Calculated properties

MS-B86bl gives monoclinic Sn2TaSe4Te2 (C2/m) a density of electronic states g(E) within roughly 0.2 eV on either side of the Fermi level of 0.478 states/eV per atom.
r²SCAN+D4 gives triclinic InBi3Sb4O12 (P1) (remark: doubtful: it includes the strain energy of another functional's geometry) an alloy formation enthalpy from the Pna21 parent compounds BiSbO3 and InSbO3 of 13.14 meV atom⁻¹.
WC predicts that tetragonal ScW2Al4 (I4/mmm) has an E_form of -0.27 eV/atom.
DFT (r2SCAN) predicts that orthorhombic SrCaMgPSb (Cmc21) has an average volume per atom of 28.7 Å³ per atom.
DFT-PBEsol predicts that monoclinic MgPbCdO2ICl (Cm) has an E_form of -1.41 eV/atom.
DFT-PBEsol predicts that monoclinic Cu2CdSiSSe3 (Cm) (uniaxial strain ε = +1.6% along [100]) (remark: without LO-TO splitting) has a highest optical phonon frequency at Γ of 450 cm^-1.
DFT (r2SCAN) predicts that cubic RuRhGaGe (F-43m) has a mass density of 10.54 g/cm³, a mean NN distance of 2.607 angstrom, an a of 6.021 angstrom and an average distance from the Rh site to its 8 nearest neighbors of 2.607 angstrom.
DFT-PBEsol predicts that tetragonal Na3H2F (I4/mmm) has an average volume per atom of 13.2 Å³ per atom.
hybrid DFT (HSE06) predicts that NbAgRu (P63/mmc) (remark: without LO-TO splitting) has a highest optical phonon frequency at Γ of 232 cm^-1.
vdW-DF3-opt1 gives orthorhombic Sc3Pt2Al (Immm) (biaxially strained by -3% in the (001) plane) a density of electronic states g(E) within roughly 0.2 eV on either side of the Fermi level of 0.624 states/eV per atom, a strain energy E_s of 20.54 meV atom⁻¹ and a half-trace of the in-plane stress tensor (compression negative) of -6.011 GPa.
DFT (r2SCAN) gives orthorhombic Na4Ag2Br5Cl (Cmmm) a ⟨ε_∞⟩ of 3.344 and a mean long-wavelength refractive index of 1.829.
DFT-PBEsol predicts that rhombohedral MgTa2C (R-3m) has a density of electronic states g(E) within roughly 0.2 eV on either side of the Fermi level of 0.458 states/eV per atom, a Fermi-surface average of v_F of 2.917 10⁵ m/s, an arithmetic mean of the Voigt and Reuss shear moduli of 61.72 GPa, a Young's modulus (Voigt–Reuss–Hill average) of 162.4 GPa, a C11 of 310.8 GPa and a C12 of 114.9 GPa.
HSE06+BSE gives tetragonal Y2SnMoO8 (I-4) a binding energy E_b of the lowest-energy direct exciton of 1.054 eV, an E_X (lowest bright state) of 3.653 eV and a refractive index at λ = 589 nm from the Bethe–Salpeter equation of 2.143.
r²SCAN+D3(BJ) gives rhombohedral Y5C (R-3m) (constrained to the La5C lattice) (remark: without LO-TO splitting) a highest optical phonon frequency at Γ of 365 cm^-1.
MACE-MPA-0 (machine-learned potential) gives HgBeZn2S2Se2 (P2) a polycrystalline transverse sound velocity of 2.234 km/s and an elastic-constant Debye temperature T_D of 266.2 K.
hybrid DFT (HSE06) predicts that Ti5In (P-62m) (-1% biaxial strain in the (0001) plane) has a density of electronic states g(E) within roughly 0.2 eV on either side of the Fermi level of 0.556 states/eV per atom, a strain energy E_s of 3.012 meV atom⁻¹ and a half-trace of the in-plane stress tensor (compression negative) of -2.756 GPa.